r2SCAN meta-GGA gives the MnSn(001) surface (space group P4/nmm) a workfunction of 4.80 eV.
HSE06 hybrid DFT gives Ca5P3H (space group P6_3/mcm) a computed minimum vertical gap between the valence and conduction bands of 1.38 eV.
r2SCAN meta-GGA gives Zr5Ir3 (space group P6_3/mcm) a modulus of rigidity of 51 GPa and an E-modulus of 138 GPa.
diffusion Monte Carlo on cohesion (with LDA's fixed nodes) predicts that cesium chlorate (space group R3m) has an atomisation energy per atom calculated with diffusion QMC of 2.77 eV/atom.
G0W0 with the Bethe-Salpeter equation (from r2SCAN) predicts that Hf7SiO16 (space group P1) has a computed optical band gap (G0W0-BSE) of 5.83 eV and a computed exciton binding energy included in the optical gap of 0.82 eV.
AFQMC on the volume (with the RPA's size correction) gives chalcopyrite ZnSnP2 (space group I-42d) an auxiliary-field QMC bulk modulus B of 76.6 GPa, a volume from auxiliary-field quantum Monte Carlo of 22.45 Å³/atom and a ΔV/V (AFQMC − DFT) of -0.7 %. In the lab, it shows a bulk modulus of 69.4 GPa (chalcopyrite, 298 K).
r2SCAN meta-GGA gives the Zr2GaN(21-30) surface (space group P6_3/mmc) a surface energy σ of 1.79 J/m2.
r2SCAN meta-GGA predicts that Cu2BeSnS4 (space group I-4) has a computed band gap E_g of 0.86 eV.
r2SCAN meta-GGA predicts that RbNi4Sb12 (space group Im-3) has a net spin moment of 0.00 μB/atom.
r2SCAN meta-GGA predicts that the Ba4In6O13(001) surface (space group Iba2) (remark: perhaps lowered by a distortion) has a surface energy σ of 1.06 J/m2.
PBEsol+DMFT at 600 K with a fixed double counting, paramagnetic predicts that Fe6Ga2B (space group Fm-3m) (double counting: fixed, bands: pbesol, kelvin: 600) has a gap in the paramagnetic DMFT spectral function of 0.0 eV, a m*/m_band (DMFT) of 3.29, a DMFT-calculated electronic heat capacity coefficient per f.u. of 233.6 mJ/(mol K²), a largest long-lived local moment of the paramagnet along a single axis from dynamical mean-field theory of 1.40 μ_B and a largest DMFT instantaneous on-site magnetic moment (z component) of 2.16 μ_B.
r2SCAN meta-GGA gives the Ca2Ni6P5(107) surface (space group I4/mmm) (ISPIN = 1) a workfunction of 3.91 eV.